Calculated properties

[HSE] ZnHfN2 in No. 156, (11-20)-oriented surface, 8.1-Å-thick slab: calculated E_gap = 3.04 eV
[HSE] InAlTe2 in R3m, (11-20) surface, 10.1 Å film: calculated E_gap = 0.67 eV
[GW (G₀W₀@r2SCAN)] IrAsTe in No. 14: calculated E_gap = 0.92 eV
[HISS] PtAg2Cu3 in R3m: calculated E_gap = 0.00 eV
[HSE] NiSi2, slab cut parallel to the (311) plane, roughly 15 Å in thickness, outermost Si sites occupied by Al: calculated E_gap = 0.00 eV
[r²SCAN] MgCe2Ni2 in No. 127, (100)-oriented surface, 3.7-Å-thick slab: calculated E_gap = 0.00 eV
[r2SCAN+D3(BJ)] LaTe2S in Cmcm, sheet, 1 layer: calculated E_gap = 0.00 eV
[HSEsol] MoReS4 in No. 6: calculated E_gap = 0.74 eV
[SOGGA] HfSnPtSe6 in No. 146, 2D form, thickness of 2 layers: calculated E_gap = 0.82 eV
[GGA-PBEsol] α-cristobalite SiO2 in No. 92: calculated E_gap = 5.57 eV; vs measured: SiO2 (phase not stated): band gap = 9.0 eV (300 K)
[HSE] LaAuO3 in No. 11, (100)-oriented surface, 15.3-Å-thick slab: calculated E_gap = 3.33 eV
[HSE] Sc3NiAl3Si2, (10-10) film, about 11 Å thick (on the ordered crystal's own axes), with Mg for the outermost Sc: calculated E_gap = 0.00 eV
[DD-r2SCANH] In2Ga3P5 in No. 44: calculated E_gap = 2.08 eV; vs measured: Ga0.6In0.4P (alloy, F-43m): optical gap = 1.85 eV (continuous film 3-3.5 nm thick on GaP(111), ion-implanted and annealed, light absorption edge extrapolation)
[GGA-PBEsol] Mg2SnSiAs4 in No. 82, (100)-oriented surface, 6.0-Å-thick slab: calculated E_gap = 1.01 eV
[HSE12s] HfV3C4 in No. 166, (11-20)-oriented surface, 7.5-Å-thick slab: calculated E_gap = 0.00 eV
[optPBE-vdW] K2PdS2, slab cut parallel to the (100) plane, roughly 9 Å in thickness, outermost K sites occupied by Na: calculated E_gap = 0.00 eV
[optB88-vdW] La4Ru4SnGeSi2 in I4mm: calculated E_gap = 0.00 eV
[HSE] Pd8AuSn2 in No. 71, (001)-oriented surface, 12.0-Å-thick slab: calculated E_gap = 0.00 eV
[GGA-PBEsol] Pb2FeTaO6 in No. 87, (100)-oriented surface, 5.6-Å-thick slab (remark: not the ground state): calculated E_gap = 0.64 eV
[r2SCAN+SOC] IrPd3As8 in No. 148, (0001)-oriented surface, 10.4-Å-thick slab: calculated E_gap = 0.00 eV
[r²SCAN] HfTi2Sb in No. 63, (110)-oriented surface, 7.6-Å-thick slab: calculated E_gap = 0.00 eV
[r2SCAN+rVV10] SnGe2 in Imma, (001) surface, 12.0 Å film, hydrogen-capped: calculated E_gap = 0.35 eV
[HSEsol] BaCaCdPAs in No. 36: calculated E_gap = 1.45 eV
[r2SCAN+rVV10] CoAs2O6 in No. 162 (remark: not the ground state): calculated E_gap = 1.77 eV